Simulation summary

trigonal In5GaP5As (P3m1), neutral missing In atom (site 3 of 5), 48-site supercell by DFT-r2SCAN → mean outward relaxation of the nearest neighbours around the defect -0.228 Å, largest host-atom relaxation distance 0.407 Å